Simulation summary

formula; method; transition-state imaginary wavenumber (magnitude) [cm-1]; O-H distance of the breaking bond at the TS [angstrom]; Nb-N distance of the breaking bond at the TS [angstrom]; TS N-H bond distance (bond being made) [angstrom]; TS Nb-O bond distance (bond being made) [angstrom]
gas-phase reaction Nb(NEtMe)5 + H2O → Nb(NEtMe)4(OH) + HNEtMe; PBE0-D3(BJ); 674; 1.120; 2.258; 1.415; 2.328